Crystal; Space group; Case; Method; Result
SnGe₄Si; I4̄m2; -; LAK; electron effective mass 0.05 m_e
δ′-NbN; P63/mmc; Al substituting for Nb, 1 in 18; DFT-PBEsol; substitution energy 1.92 eV